First-principles data

[DFT (r2SCAN)] ZrNb₂Al₂ [P4/mbm]: real relative permittivity (n² − k²) at 633 nm = 6.9, imaginary part of the dielectric function at 633 nm = 18
[DFT (r2SCAN)] Pd₈Ga₂Ge [Immm]: real relative permittivity (n² − k²) at 633 nm = -7.5, imaginary part of the dielectric function at 633 nm = 21
[DFT (r2SCAN)] TiNbMo [Fmm2]: real relative permittivity (n² − k²) at 633 nm = -4.7, imaginary part of the dielectric function at 633 nm = 23
[DFT (r2SCAN)] PdSi2P3 [Imm2]: real relative permittivity (n² − k²) at 633 nm = 15, imaginary part of the dielectric function at 633 nm = 5.5
[DFT (r2SCAN)] Ag₄SeF₃ [I4/mmm]: real relative permittivity (n² − k²) at 633 nm = 1.4, imaginary part of the dielectric function at 633 nm = 1.4
[DFT (r2SCAN)] ScNi₅P [P4/mmm]: real relative permittivity (n² − k²) at 633 nm = -5.7, imaginary part of the dielectric function at 633 nm = 32
[r²SCAN+rVV10] Ta₂Te₃ [P2₁/m]: real relative permittivity (n² − k²) at 633 nm = 6.9, imaginary part of the dielectric function at 633 nm = 10
[DFT (r2SCAN)] Y2Pt4GaSn3 [P-4m2]: real relative permittivity (n² − k²) at 633 nm = -2.0, imaginary part of the dielectric function at 633 nm = 9.9